First-principles data

Gd-doped wurtzite Ga0.75Sc0.25N with Gd on 2.08% of cation sites, cell and ions relaxed to zero stress, single Ga35Sc12GdN48 SQS cell; HSE06 (remark: not checked against measurements); static permittivity perpendicular to c (at fixed strain) 10.21; static permittivity along c (at fixed strain) 12.41
wurtzite AlN with In on 8.33% of the cation sites, stress-free, one quasi-random Al44In4N48 cell; LDA; static permittivity perpendicular to c (at fixed strain) 8.38; static permittivity along c (at fixed strain) 9.83
AlN (wurtzite), Mg content 16.7% and Ta content 8.33% of cation sites, (0001) film, +3% biaxial strain, one Al36Mg8Ta4N48 SQS; r2SCAN+rVV10 (remark: not checked against measurements); static permittivity perpendicular to c (at fixed strain) 9.04; static permittivity along c (at fixed strain) 11.61
hexagonal wurtzite Zn0.67Mg0.33O with 8.33% anion-site Se doping, cell and ions relaxed to zero stress, single Zn32Mg16O44Se4 SQS cell; PBEsol (remark: not checked against measurements); static permittivity perpendicular to c (at fixed strain) 8.71; static permittivity along c (at fixed strain) 10.09
wurtzite Al0.75Sc0.25N with Y on 2.08% of the cation sites, stress-free, one quasi-random Al35Sc12YN48 cell; PBEsol; static permittivity perpendicular to c (at fixed strain) 9.77; static permittivity along c (at fixed strain) 13.04
Cd-doped wurtzite ZnO with Cd on 41.7% of cation sites, cell and ions relaxed to zero stress, single Zn28Cd20O48 SQS cell; r2SCAN (remark: not checked against measurements; the gap is narrow, which makes responses unsure); static permittivity perpendicular to c (at fixed strain) 10.45; static permittivity along c (at fixed strain) 11.26
wurtzite GaN with Be on 18.8% of the cation sites and compensating vacancies on 6.25% of the N sites, stress-free, one quasi-random Ga39Be9N45 cell; LDA (remark: not checked against measurements); static permittivity perpendicular to c (at fixed strain) 9.38; static permittivity along c (at fixed strain) 10.57
AlN (wurtzite), Zn content 16.7% and Si content 16.7% of cation sites, (0001) film, -2% biaxial strain, one Al32Zn8Si8N48 SQS; PBEsol (remark: not checked against measurements); static permittivity perpendicular to c (at fixed strain) 8.72; static permittivity along c (at fixed strain) 10.02
GaN (wurtzite), Zn content 4.17% and Ti content 4.17% of cation sites, cell and ions relaxed to zero stress, single Ga44Zn2Ti2N48 SQS cell; PBEsol (remark: not checked against measurements); static permittivity perpendicular to c (at fixed strain) 10.56; static permittivity along c (at fixed strain) 11.88
AlN (wurtzite), Mg content 8.33% and Zr content 8.33% of cation sites, (0001) film, 0% biaxial strain, one Al40Mg4Zr4N48 SQS; r2SCAN+rVV10 (remark: not checked against measurements); static permittivity perpendicular to c (at fixed strain) 8.60; static permittivity along c (at fixed strain) 11.14
GaN (wurtzite), Mg content 8.33% and Hf content 8.33% of cation sites, (0001) film, +2% biaxial strain, one Ga40Mg4Hf4N48 SQS; LDA (remark: not checked against measurements); static permittivity perpendicular to c (at fixed strain) 10.70; static permittivity along c (at fixed strain) 12.92
wurtzite AlN with Mg on 16.7% of the cation sites and Hf on 16.7% of the cation sites, (0001) film at +3% biaxial strain, one quasi-random Al32Mg8Hf8N48 cell; LDA (remark: not checked against measurements); static permittivity perpendicular to c (at fixed strain) 9.71; static permittivity along c (at fixed strain) 15.86
Sc-doped wurtzite AlN with Sc on 16.7% of cation sites, (0001) film, +1% biaxial strain, one Al40Sc8N48 SQS; r2SCAN+rVV10 (remark: not checked against measurements); static permittivity perpendicular to c (at fixed strain) 8.76; static permittivity along c (at fixed strain) 11.40
hexagonal wurtzite AlN with 4.17% anion-site As doping, Al48N46As2 cell at its equilibrium lattice parameters; r2SCAN; static permittivity perpendicular to c (at fixed strain) 8.21; static permittivity along c (at fixed strain) 9.95
ZnO (wurtzite), Li content 8.33% and Sc content 8.33% of cation sites, cell and ions relaxed to zero stress, single Zn40Li4Sc4O48 SQS cell; HSE06 (remark: not checked against measurements); static permittivity perpendicular to c (at fixed strain) 8.29; static permittivity along c (at fixed strain) 10.49
AlN (wurtzite), Ca content 16.7% and Zr content 16.7% of cation sites, (0001) film, -2% biaxial strain, one Al32Ca8Zr8N48 SQS; r2SCAN+rVV10 (remark: not checked against measurements); static permittivity perpendicular to c (at fixed strain) 10.17; static permittivity along c (at fixed strain) 12.36
wz-Al0.75Sc0.25N with Hf and compensating vacancies on 6.25% and 2.08% of the cation lattice sites, respectively, (0001) film, -2% biaxial strain, one Al32Sc12Hf3N48 SQS; r2SCAN+rVV10 (remark: not checked against measurements); static permittivity perpendicular to c (at fixed strain) 9.28; static permittivity along c (at fixed strain) 13.65
wz-AlN with Ge and compensating vacancies on 12.5% and 4.17% of the cation lattice sites, respectively, cell and ions relaxed to zero stress, single Al40Ge6N48 SQS cell; LDA; static permittivity perpendicular to c (at fixed strain) 8.47; static permittivity along c (at fixed strain) 10.16
Be-doped wurtzite ZnO with Be on 25% of cation sites, (0001) film, +2% biaxial strain, one Zn36Be12O48 SQS; r2SCAN (remark: not checked against measurements); static permittivity perpendicular to c (at fixed strain) 9.43; static permittivity along c (at fixed strain) 10.20
wurtzite Al0.75Sc0.25N in which Be replaces 2.08% of the cations and O replaces 2.08% of the anions, cell and ions relaxed to zero stress, single Al35Sc12BeN47O SQS cell; PBEsol; static permittivity perpendicular to c (at fixed strain) 9.53; static permittivity along c (at fixed strain) 12.84
wurtzite Al0.75Sc0.25N with Si on 18.8% of the cation sites and compensating vacancies on 6.25% of the cation sites, stress-free, one quasi-random Al24Sc12Si9N48 cell; LDA; static permittivity perpendicular to c (at fixed strain) 9.84; static permittivity along c (at fixed strain) 16.63
Lu-doped wurtzite AlN with Lu on 33.3% of cation sites, (0001) film, +3% biaxial strain, one Al32Lu16N48 SQS; r2SCAN+rVV10 (remark: not checked against measurements); static permittivity perpendicular to c (at fixed strain) 9.88; static permittivity along c (at fixed strain) 14.18
AlN (wurtzite), Zn content 8.33% and Zr content 8.33% of cation sites, (0001) film, +3% biaxial strain, one Al40Zn4Zr4N48 SQS; r2SCAN (remark: not checked against measurements); static permittivity perpendicular to c (at fixed strain) 9.49; static permittivity along c (at fixed strain) 12.77
Be-doped wurtzite ZnO with Be on 8.33% of cation sites, (0001) film, -3% biaxial strain, one Zn44Be4O48 SQS; LDA (remark: not checked against measurements); static permittivity perpendicular to c (at fixed strain) 8.69; static permittivity along c (at fixed strain) 9.26
GaN (wurtzite), Be content 4.17% and Sn content 4.17% of cation sites, cell and ions relaxed to zero stress, single Ga44Be2Sn2N48 SQS cell; LDA (remark: not checked against measurements); static permittivity perpendicular to c (at fixed strain) 9.96; static permittivity along c (at fixed strain) 11.00
AlN (wurtzite), Be content 25% and Hf content 25% of cation sites, cell and ions relaxed to zero stress, single Al24Be12Hf12N48 SQS cell; r2SCAN; static permittivity perpendicular to c (at fixed strain) 11.06; static permittivity along c (at fixed strain) 18.82
wurtzite AlN in which Zn replaces 2.08% of the cations and O replaces 2.08% of the anions, cell and ions relaxed to zero stress, single Al47ZnN47O SQS cell; PBEsol; static permittivity perpendicular to c (at fixed strain) 8.30; static permittivity along c (at fixed strain) 9.82
Sc-doped wurtzite GaN with Sc on 41.7% of cation sites, (0001) film, -2% biaxial strain, one Ga28Sc20N48 SQS; PBEsol (remark: not checked against measurements); static permittivity perpendicular to c (at fixed strain) 11.20; static permittivity along c (at fixed strain) 13.19
wurtzite AlN with Er on 25% of the cation sites, stress-free, one quasi-random Al36Er12N48 cell; HSE06; static permittivity perpendicular to c (at fixed strain) 9.29; static permittivity along c (at fixed strain) 11.94
La-doped wurtzite Al0.67Sc0.33N with La on 8.33% of cation sites, (0001) film, -3% biaxial strain, one Al28Sc16La4N48 SQS; r2SCAN+rVV10 (remark: not checked against measurements); static permittivity perpendicular to c (at fixed strain) 11.31; static permittivity along c (at fixed strain) 13.88
wurtzite Al0.75Sc0.25N in which Si replaces 4.17% of the cations and C replaces 4.17% of the anions, cell and ions relaxed to zero stress, single Al34Sc12Si2C2N46 SQS cell; PBEsol; static permittivity perpendicular to c (at fixed strain) 9.82; static permittivity along c (at fixed strain) 13.41
AlN (wurtzite), B content 12.5% and Y content 12.5% of cation sites, cell and ions relaxed to zero stress, single Al36B6Y6N48 SQS cell; PBEsol; static permittivity perpendicular to c (at fixed strain) 10.47; static permittivity along c (at fixed strain) 12.44